{"compound": "the gas-phase ion-pair formation e⁻ + TMDSO → CH3SiHOSiH(CH3)2⁺ (rearranged) + CH3⁻ + e⁻", "system": "parent molecule: 1,1,3,3-tetramethyldisiloxane", "method": "CCSD(T)//ωB97X-D3(BJ)", "remark": "not checked against measurements", "thermochemical threshold energy at 0 K [eV]": 10.13}
{"compound": "gas-phase ion-pair formation e⁻ + BH2(OtBu) → BH(OtBu)⁺ + H⁻ + e⁻", "method": "CCSD(T)//ωB97X-D3(BJ)", "remark": "not checked against measurements", "thermochemical threshold energy at 0 K [eV]": 9.45}
{"compound": "gas-phase dissociative electron attachment e⁻ + Sn(acac) → Sn + acac⁻", "system": "acac: acetylacetonato", "method": "CCSD(T)//ωB97X-D3(BJ)", "remark": "not checked against measurements; an atom's spin-orbit lowering may be too small", "thermochemical threshold energy at 0 K [eV]": 0.79}
{"compound": "gas-phase DEA reaction ZrCl4(C2H4) + e⁻ → ZrCl3(C2H4)⁻ + Cl", "method": "PBE0-D3(BJ)//ωB97X-D3(BJ)", "remark": "not checked against measurements", "thermochemical threshold energy at 0 K [eV]": 1.48}
{"compound": "gas-phase dissociative ionization e⁻ + ZnMe(iBu) → Zn(iBu)⁺ + CH3 + 2 e⁻", "method": "PBE0-D3(BJ)//ωB97X-D3(BJ)", "remark": "not checked against measurements", "thermochemical threshold energy at 0 K [eV]": 9.72}
{"compound": "electron-induced loss of a singly charged fluorine cation from gas-phase CrOF3 leaving neutral CrOF2 and 2 free electrons", "method": "PBE0-D3(BJ)//ωB97X-D3(BJ)", "remark": "not checked against measurements", "thermochemical threshold energy at 0 K [eV]": 20.85}
{"compound": "gas-phase electron–SiHF2Cl collision process yielding the SiHF2⁺ fragment ion, a neutral Cl atom and 2 free electrons", "method": "CCSD(T)//ωB97X-D3(BJ)", "remark": "not checked against measurements", "thermochemical threshold energy at 0 K [eV]": 13.37}
{"compound": "the gas-phase dissociative ionization e⁻ + TiFCl → TiF⁺ + Cl + 2 e⁻", "method": "CCSD(T)//ωB97X-D3(BJ)", "remark": "not checked against measurements", "thermochemical threshold energy at 0 K [eV]": 12.00}